First-principles data

hybrid DFT (HSE06) predicts that the (110) surface of CrAl4 (I4/m) (9.1 Å film) (remark: doubtful) has an E_vac − EF of 4.24 eV.
DFT (PBEsol) gives the RbCuTe3(001) surface (C2/c) (15.4 Å thick layer) an E_vac − EF of 4.72 eV.
hybrid DFT (HSE06) predicts that the Fe3Ni2(100) surface (Pmna) (6.0 Å thick layer) (remark: doubtful: the cells may be in different spin or electronic states, so their differences needn't come from the stated change) has an E_vac − EF of 4.70 eV.
HISS predicts that the (110) surface of Mg2La3In (P4/mmm) (11.0 Å film) has an E_vac − EF of 3.22 eV.
DFT (r2SCAN) predicts that the AuCuSi(110) surface (F-43m) (8.1 Å thick layer) (remark: doubtful) has an E_vac − EF of 4.69 eV.
optB88-vdW predicts that Sb on the Se site (site 5 of 6) in a sheet of ordered PtS0.5Se1.5 (with 8.33% antimony) (remark: doubtful) has an E_vac − EF of 5.88 eV.
DFT-LDA predicts that a (110)-oriented slab of CrAl (thickness t ≈ 11 Å) (remark: doubtful) has an E_vac − EF of 4.15 eV.
hybrid DFT (HSE06) gives a (101) film of BaPt4Al4 (about 8 Å thick (on the ordered crystal's own axes)) an E_vac − EF of 4.19 eV.
SG4 gives the LaNb2Al4(100) surface (I4/mmm) (3.5 Å thick layer) an E_vac − EF of 4.27 eV.
DFT (PBEsol) gives a (11-20)-oriented slab of TiAgIn (thickness ≈ 9 Å, Mg substituted for the outermost Ag) an E_vac − EF of 3.98 eV.
SOGGA gives the Y4SiAs2Se(100) surface (I-4m2) (11.5 Å thick layer) an E_vac − EF of 3.89 eV.
DFT (r2SCAN) gives the Hf2BN(001) surface (Cmcm) (9.5 Å thick layer) an E_vac − EF of 3.60 eV.
DFT (PBEsol) gives the NbPtCu(11-20) surface (P-6m2) (6.5 Å thick layer) an E_vac − EF of 4.87 eV.
DFT (r2SCAN) gives the Ti6TaIn5(010) surface (Cmmm) (6.6 Å thick layer) an E_vac − EF of 4.37 eV.
DFT (r2SCAN) predicts that Nb on the Ta site (site 1 of 3) in a sheet of Ta5S8 (on 1 of 10 sublattice sites) has an E_vac − EF of 5.93 eV.
DFT (r2SCAN) gives the Sc6Sn2O(111) surface (Fm-3m) (10.2 Å thick layer) an E_vac − EF of 3.83 eV.